First-principles data

compound & symmetry & case & theory & result \\
\hline
MnRuFeAl & R3m, No. 160 & neutral iron vacancy, 32-atom cell, from the pure elements & MACE-MPA-0 (machine-learned potential) & ΔE$_{f}$ 1.12 eV \\
BaSr$_{3}$Mg$_{2}$S$_{4}$Br$_{4}$ & Amm2, No. 38 & - & GGA-PBEsol & V/N 26.8 Å^3/atom \\
Ir$_{4}$NiCuGa$_{2}$ & P4/mmm, No. 123 & neutral nickel antisite on the gallium site (site 2 of 2), 32-atom cell & GGA-PBEsol & average outward displacement of the defect's nearest neighbors -0.030 angstrom; max. displacement of host atoms 0.030 angstrom \\
Ba$_{4}$Sr$_{2}$AlGaO$_{2}$ & I4/mmm, No. 139 & - & HSE & E$_{f}$ -1.15 eV atom⁻¹ \\